When the (100) InCuNi2 surface [I-4m2, tetragonal] (5.6 Å film) is calculated with HSE06 hybrid DFT, the WF is 4.50 eV.

We ran DFT (PBEsol) on the (110) RhVSb surface [F-43m, cubic] (8.5 Å film) and found that its WF is 4.56 eV.